First-principles data

PET-MAD-S 1.6 (machine-learned potential) gives ordered Na₀.₅Li₀.₅MgI₃ (space group #8) a softest optical mode frequency at q = 0 (negative if unstable) of 27.79 1/cm.

DFT (PBEsol) predicts that ordered Hf₀.₅Zr₀.₅VSi (space group #107) has a formation energy of -0.78 eV per atom.

DFT (PBEsol) predicts that AlBN2 (space group R3m) (at 15 GPa) has a softest optical mode frequency at q = 0 (negative if unstable) of 140.7 1/cm, an average lattice thermal conductivity at 300 K of 93.22 W m⁻¹ K⁻¹, a basal-plane (⊥ c) lattice thermal conductivity at T = 300 K of 109.9 W m⁻¹ K⁻¹ and an orientation-averaged phonon thermal conductivity at 300 K for isotopically pure material of 95.81 W m⁻¹ K⁻¹.

SevenNet-0 (machine-learned potential) predicts that Sn₂HfGeN₄ (space group #8) has a formation energy of -0.31 eV per atom.

DFT (PBEsol) gives CoNiCuIn (space group Pmmm) (remark: doubtful: the cell and its end members may not have kept one structure) an excess enthalpy over a mechanical mixture of P4/mmm Ni₂CuIn and P4/mmm Co₂CuIn of 20.32 meV atom⁻¹.

SevenNet-l3i5 (machine-learned potential) gives rock-salt BaO a volume per atom of 22.1 A^3/atom.

SevenNet-0 (machine-learned potential) predicts that Rb₂CdF₂Br₂ (space group #139) has a bulk elastic modulus of 17 GPa.

DD-RSH-CAM gives Na2Pd3O4 (space group Immm) a calculated lowest direct bandgap of 2.889 eV.

HSE06 hybrid DFT predicts that YIn₂ScN₄ (space group #6) (remark: without LO-TO splitting) has a top zone-centre optical mode of 632 1/cm.

optPBE-vdW gives Sr₂MnO₃ (space group #71) (cell parameters taken from Sr₂CuO₃) a mean density of states in a window of roughly ±0.2 eV centred on E_F of 0.156 states/eV per atom, a degree of spin polarisation around E_F of -20.18 % and a largest on-site spin moment of 3.269 μ_B.

DFT (PBEsol) predicts that BeZn₃TeS₃ (space group #8) has a hole conductivity effective mass (directional harmonic mean) of 0.352 m_0, a shear modulus (VRH average) of 36.18 GPa, a Young's modulus (Voigt–Reuss–Hill average) of 93.13 GPa, a highest phonon frequency at q = 0 for the cell used in the calculation of 519.0 1/cm, an excess enthalpy over a mechanical mixture of I4̄2m BeZn₃Te₄ and I4̄2m BeZn₃S₄ of 42.48 meV atom⁻¹ and a Poisson's ratio ν_H in the Hill approximation of 0.287.

vdW-DF3-opt1 predicts that CaAlGa₃ (space group #119) (remark: doubtful: it includes the strain energy of another functional's geometry) has a formation energy of -0.39 eV per atom.